{"formula": "MgSb2Te4", "sg": "R-3m", "xc": "perturbation theory (r²SCAN)", "ion-clamped dielectric constant passed to AMSET": 19.9}
{"formula": "orthorhombic BaZnS₂", "sg": "Pnma, no. 62", "xc": "perturbation theory (r²SCAN)", "ion-clamped dielectric constant passed to AMSET": 5.3}
{"formula": "orthorhombic Mg₃TeSe₂", "sg": "Cmc2₁, no. 36", "case": "temperature: 600, bands: hse06, carriers: holes, doping: 19", "xc": "perturbation theory (r²SCAN)", "ion-clamped dielectric constant passed to AMSET": 4.5}
{"formula": "SrLa2Te4", "sg": "I-42d", "xc": "perturbation theory (r²SCAN)", "ion-clamped dielectric constant passed to AMSET": 9.3}
{"formula": "Na2SO3", "sg": "P-3", "xc": "perturbation theory (r²SCAN)", "ion-clamped dielectric constant passed to AMSET": 2.4}
{"formula": "orthorhombic InSbS₃", "sg": "Pnma, no. 62", "xc": "perturbation theory (r²SCAN)", "ion-clamped dielectric constant passed to AMSET": 8.4}
{"formula": "monoclinic Zn₃Te₂Se", "sg": "Cc, no. 9", "xc": "perturbation theory (r²SCAN)", "ion-clamped dielectric constant passed to AMSET": 7.4}
{"formula": "ZnIn2GeN4", "sg": "Pmn21", "case": "temperature: 600, bands: hse06, carriers: electrons, doping: 19", "xc": "perturbation theory (r²SCAN)", "ion-clamped dielectric constant passed to AMSET": 6.7}
{"formula": "cubic TaRuSb", "sg": "F4̄3m, no. 216", "xc": "perturbation theory (r²SCAN)", "ion-clamped dielectric constant passed to AMSET": 17.6}
{"formula": "orthorhombic GaAl₂N₃", "sg": "Cmc2₁, no. 36", "case": "temperature: 600, bands: hse06, carriers: holes, doping: 19", "xc": "perturbation theory (r²SCAN)", "ion-clamped dielectric constant passed to AMSET": 4.6}
{"formula": "tetragonal CsLiZnS₂", "sg": "I4̄m2, no. 119", "xc": "perturbation theory (r²SCAN)", "ion-clamped dielectric constant passed to AMSET": 4.2}
{"formula": "orthorhombic Bi₂Se₂S", "sg": "Pnma, no. 62", "xc": "perturbation theory (r²SCAN)", "ion-clamped dielectric constant passed to AMSET": 14.2}